DFT results

Within r2SCAN, a Zn atom (bonded to 4 O; 3.36 Å from the defect) at an O vacancy (charge 0; the missing O was bonded to 1 Ga and 2 Zn; nearest metals Zn at 1.6 Å, Zn at 1.6 Å, Ga at 1.6 Å, Zn at 3.3 Å and Zn at 3.4 Å) in a-GaZnO (Ga:Zn = 1:2) (remark: not checked against measurements; a learned potential made the glass; with the core hole its sign may differ) is found to have an initial-state Zn 1s binding energy relative to the average for zinc in the defect-free film of -0.52 eV and a Zn 1s BE shift (initial state only, same atom, defective minus pristine) of -0.37 eV.

Within r2SCAN, a Zn atom (bonded to 4 O; 2.63 Å from the defect) at interstitial H (charge +1; as a hydroxyl; nearest metals Zn at 2.4 Å, Zn at 2.5 Å, Zn at 2.5 Å, Zn at 2.6 Å and Zn at 2.6 Å) in a-GaZnO (Ga:Zn = 1:5) (remark: not checked against measurements; a learned potential made the glass; without the cell's charged background, about 0.2 eV higher per unit of positive charge; with the core hole its sign may differ) is found to have an initial-state Zn 1s binding energy relative to the average for zinc in the defect-free film of 0.13 eV and a Zn 1s BE shift (initial state only, same atom, defective minus pristine) of -0.20 eV.

Within r2SCAN, a Zn atom (bonded to 5 O; 2.58 Å from the defect) at interstitial H (charge -1; as a hydroxyl; nearest metals In at 2.3 Å, In at 2.5 Å, Zn at 2.5 Å, Zn at 2.6 Å and Zn at 2.7 Å) in amorphous InGaZnO_x (In/Ga/Zn molar ratio 2/1/3) (remark: not checked against measurements; a learned potential made the glass; metals trap two of the electrons, and in HSE06 such forms are almost never as stable as charge +1; without the cell's charged background, about 0.2 eV higher per unit of positive charge; with the core hole its sign may differ) is found to have an initial-state Zn 1s binding energy relative to the average for zinc in the defect-free film of 0.36 eV and a Zn 1s BE shift (initial state only, same atom, defective minus pristine) of 0.16 eV.